| Crystal | Case | Functional | Remark | Quadrupole coupling C_Q of ⁷¹Ga [MHz] | Field-gradient asymmetry η |
|---|---|---|---|---|---|
| a-InGaZnO4 at a low density of 5.24 g/cm³ | Ga atom (bonded to 4 O; 3.99 Å from the defect) at an O vacancy (charge 0; the missing O was bonded to 2 Ga and 1 Zn; nearest metals Zn at 1.4 Å, Ga at 1.7 Å, Ga at 2.8 Å, Ga at 3.6 Å and In at 3.7 Å) | r²SCAN | such values missed their lab check; a learned potential made the glass | -12.1 | 0.85 |